First-principles data

DD-r2SCAN run on alpha-quartz SiO2 (space group P3221), N on O's site next to interstitial F, net spin 1 μB at charge +1 and 0 μB at charge 0 (remark: such values missed their lab check) finished: structural relaxation energy of the q = +1 state from the atomic positions of the q = 0 state = 1.62 eV, Huang–Rhys factor for lattice relaxation after the charge-state change 0 → +1, evaluated in charge state +1 = 29, effective vibrational energy ħΩ of the charge +1 state along the +1/0 configuration coordinate = 49 meV, structural relaxation energy of the q = 0 state from the atomic positions of the q = +1 state = 1.73 eV, Huang–Rhys factor for lattice relaxation after the charge-state change +1 → 0, evaluated in charge state 0 = 27, effective vibrational energy ħΩ of the charge 0 state along the +1/0 configuration coordinate = 57 meV
rev-vdW-DF2 run on dissociation of adsorbed H2 into 2 adsorbed H on Co/Si-terminated CoSi(100) precovered with Cl at 8.5 atoms/nm², A = 1.17 nm² (remark: this method missed its lab check on clean surfaces' barriers; the surface itself rearranges; any barrier to entering the layer is left out) finished: E_TS relative to the gas-phase reactant = 0.10 eV
PBEsol run on hydroxyl-covered (0001) face of alpha-Al2O3 with 15.3 bridged OH groups/nm², band of the antisymmetric Mo-Cl stretch of Cl bonded to Mo (2 modes per cell) at the reacting site before the step O-MoCl4* + H2O → O-MoCl3(OH)* + HCl (earlier: MoCl5 binds at O-H and loses Cl as HCl), simulation cell of 1.4 nm² finished: mean bond distance of the stretching bonds = 2.315 Å
r2SCAN+rVV10 run on fluorinated (-111) surface of monoclinic ZrO2 with 18.0 F atoms per nm², reaction Zr(OCH3)2* + F* + Si(CH3)3(OCH3)(g) → Zr(OCH3)3* + SiF(CH3)3(g) at a top Zr atom (originally bonded to 6 F; already out on the surface, 6.4 Å from its lattice site), reconstructed surface, 1.33 nm² cell (remark: not checked against measurements; includes a rearrangement of the surface; the surface has many rebuilt forms, and lower ones may exist; the surface is metastable, as it has a lower form) finished: ligand uptake energy (negative = exothermic) = -0.28 eV
HSE06 run on rhombohedral Bi2Se3 (space group R-3m), interstitial Mg finished: nearest-neighbour Mg–Se distance, charge state +2 = 2.73 Å
PBEsol ΔSCF on r2SCAN+rVV10 geometries run on clean AlN(10-10), surface Al atom (bonded to 3 N, and to N of the adsorbate; 0.1 Å above the adsorbate-free surface's top heavy atom) beside intact adsorbed SiMe3(NHSiMe3), θ = 0.59 nm⁻² (remark: its lab check passed, but had no case like this; its calibration, in a metal, may not carry over; at best metastable, as a reacted form is lower) finished: Al 2p3/2 BE (vs. E_vac of the adsorbate-free surface, one-point calibration to experiment) = 77.89 eV
r2SCAN with a full core hole run on amorphous phase of In-Ga-Zn-O with 3:2:1 cation stoichiometry, O atom (neighbours Ga at 1.85 Å (which has 5 O), Ga at 2.04 Å (5 O), Zn at 2.05 Å (5 O), In at 2.15 Å (6 O)), quenched structure 4, no defects, broadening of 1 eV, energy axis shifted so the ZnO peak matches experiment (remark: not checked against measurements; a learned potential made the glass) finished: peak absorption cross section at the oxygen K edge (1st peak out of 3) = 1.20 Mb, peak absorption cross section at the oxygen K edge (2nd peak out of 3) = 0.88 Mb, maximum cross-section of the 3rd of 3 peaks in the O K-edge absorption spectrum = 1.01 Mb
ωB97M-V/SMD//B3LYP-D4 run on water attack on cluster-modeled AlN (Al(NH2)2(NH3)-NHAl(NH2)2(NH3)) with Al-N bond rupture in aqueous solution, hydrolyzed in pure water, 3 more waters included explicitly (remark: this method missed its lab check; the metal has fewer neighbors than in many solids, so may react far more easily than its film; the metal may hold too few waters; ωB97M-V's barriers on metals are below measured ones; forms with a further bridge, which can be much lower, were left out) finished: effective activation Gibbs energy at 25 °C (maximum rise above the lowest preceding minimum, reactants included) = 33.1 kJ/mol, base-10 logarithm of the per-bond Eyring rate (s⁻¹) in neat water at 25 °C = 7.0
r2SCAN+rVV10 run on polar orthorhombic (Pca21) HfO2 with In on 6.25% of the cation sites and compensating vacancies on 1.56% of the O sites, (111) film, -2% biaxial strain, Hf30In2O63 SQS cell, homogeneous polarization switching via the tetragonal phase (remark: not checked against measurements; the tetragonal structure is distorted) finished: ΔE_sw (switching barrier) = 48.7 meV per formula unit, energy of the switched state referenced to the as-built state, dopants staying on the same sites = 4.6 meV per formula unit, spontaneous polarization P_s (half the switched charge along c) = 53.1 μC/cm², out-of-plane component of the spontaneous polarization (P_s) = 31.7 μC/cm²
r2SCAN+rVV10//rev-vdW-DF2 run on reaction 3 WOF4(g) + 3/2 CH3CH2I(g) → W(s) + 2 WF6(g) + 3 CO(g) + 3 H2(g) + 3/2 HI(g) (remark: this method missed its lab check, putting depositions too far uphill) finished: electronic energy change of the reaction, ΔE = 7.53 eV, Gibbs reaction energy at 200 °C, all gases at 1 bar each = 3.69 eV, Gibbs reaction energy at 300 °C, all gases at 1 bar each = 3.06 eV, Gibbs reaction energy at 400 °C, all gases at 1 bar each = 2.43 eV
PBEsol run on clean Rh(111) surface, band of the C-C stretch of CH bonded to two C and Rh (mixed with the bend of CH bonded to two C and Rh; skeletal bend at CH bonded to two C and Rh; the 3rd highest in wavenumber of 3 such; one mode per cell) at the reacting site after the step RuCp2 → Ru(C5H5)* + C5H5*, simulation cell of 1.0 nm² (remark: the product may have lower forms) finished: mean bond distance of the stretching bonds = 1.475 Å
RPBE on rescaled rev-vdW-DF2 geometries run on inward hopping of F atoms at the NiSi(010) surface with Ni/Si termination, cell axes b < a < c, 1.7 F per nm², starting at the favoured surface site and ending at the favoured site ≤ 2.15 Å deep (remark: not checked against measurements; the saddle leads to a state with a displaced host atom) finished: zero-point-exclusive overall barrier height = 4.05 eV